Calculated properties

With DFT (r2SCAN), we obtain for LiY$_{16}$Si$_{31}$ (space group #42) a net magnetic moment μ of 0.0 μB/atom.